Calculated properties

r2SCAN meta-GGA predicts that a neutral interstitial hydrogen atom in Ti2Fe3Sb2 [#160] (supercell size: 28 atoms) (remark: doubtful: the moment doesn't fit the electron count, so bands are partly filled on this k-mesh) has a total magnetic moment per cell of 14.11 μ_B and a max. atomic spin moment m_s of 2.447 μ_B.

PBEsol+D3(BJ) gives a neutral indium monovacancy (next to 2 N and 2 P) in In2Al2N3P [#6] (32-atom supercell, -2.4% in-plane biaxial strain, (001)-oriented in the ordered crystal's frame) a total magnetic moment per cell of 0.991 μ_B and a max. atomic spin moment m_s of 0.170 μ_B.

r2SCAN+D3(BJ) predicts that a neutral lanthanum antisite on the silver site in BaLaAgS3 [#12] (supercell size: 36 atoms) (remark: doubtful: the moment doesn't fit the electron count, so bands are partly filled on this k-mesh) has a total magnetic moment per cell of 1 μ_B and a max. atomic spin moment m_s of 0.171 μ_B.

HISS predicts that Bi substituting for Sn (next to 4 S and 2 Se) in Hf2Sn2S7Se [Pm] (1 in 4) (remark: doubtful) has a total magnetic moment per cell of 0.500 μ_B and a max. atomic spin moment m_s of 0.088 μ_B.

r2SCAN+rVV10 gives a substitutional aluminum impurity at the vanadium site (4-fold site) in beta-vanadia (on 1 of 8 sublattice sites) a total magnetic moment per cell of 2 μ_B and a max. atomic spin moment m_s of 0.750 μ_B.

r2SCAN meta-GGA predicts that a substitutional germanium impurity at the aluminum site (site 7 of 7) in Al7As5Sb2 [#160] (on 1 of 21 sublattice sites) (remark: doubtful) has a total magnetic moment per cell of 0.250 μ_B and a max. atomic spin moment m_s of 0.034 μ_B.

DFT (PBEsol) gives a substitutional chlorine impurity at the oxygen site in Sr3CaIrO6 [#167] (on 1 of 24 sublattice sites) a total magnetic moment per cell of 2.972 μ_B and a max. atomic spin moment m_s of 0.469 μ_B.

DFT (PBEsol) predicts that Ga substituting for Ge in HfGeO4 [I41/amd] (1 in 8) has a total magnetic moment per cell of 1 μ_B and a max. atomic spin moment m_s of 0.109 μ_B.

optB86b-vdW predicts that a neutral indium monovacancy in InGaB2N4 [#121] (supercell size: 32 atoms) (remark: doubtful: the moment doesn't fit the electron count, so bands are partly filled on this k-mesh) has a total magnetic moment per cell of 2.526 μ_B and a max. atomic spin moment m_s of 0.391 μ_B.

r2SCAN+rVV10 gives a substitutional iron impurity at the copper site in chalcopyrite-type CuPN2 (on 1 of 8 sublattice sites) a total magnetic moment per cell of 3 μ_B and a max. atomic spin moment m_s of 2.564 μ_B.

r2SCAN+rVV10 predicts that a substitutional tungsten impurity at the antimony site (site 2 of 2) in GST-124 [#160] (on 1 of 8 sublattice sites) has a total magnetic moment per cell of 3 μ_B and a max. atomic spin moment m_s of 1.985 μ_B.

r2SCAN meta-GGA predicts that a neutral titanium antisite on the copper site in TiRhCuSn [#216] (supercell size: 32 atoms) (remark: doubtful: the moment doesn't fit the electron count, so bands are partly filled on this k-mesh) has a total magnetic moment per cell of 2.844 μ_B and a max. atomic spin moment m_s of 1.370 μ_B.

r2SCAN meta-GGA predicts that a substitutional sulfur impurity at the nitrogen site in antiferroelectric potassium cyanide (on 1 of 8 sublattice sites) has a total magnetic moment per cell of 1 μ_B and a max. atomic spin moment m_s of 0.357 μ_B.

r2SCAN meta-GGA predicts that a substitutional selenium impurity at the niobium site in orthorhombic potassium metaniobate (on 1 of 6 sublattice sites) has a total magnetic moment per cell of 1 μ_B and a max. atomic spin moment m_s of 0.229 μ_B.

r2SCAN+D3(BJ) gives a substitutional manganese impurity at the gallium site in hexagonal gallium monotelluride (on 1 of 16 sublattice sites) (remark: doubtful: the moment doesn't fit the electron count, so bands are partly filled on this k-mesh) a total magnetic moment per cell of 4.129 μ_B and a max. atomic spin moment m_s of 4.188 μ_B.

r2SCAN meta-GGA predicts that a substitutional oxygen impurity at the nitrogen site (site 2 of 4) in SnSi2N4 [#9] (on 1 of 16 sublattice sites) has a total magnetic moment per cell of 0.999 μ_B and a max. atomic spin moment m_s of 0.289 μ_B.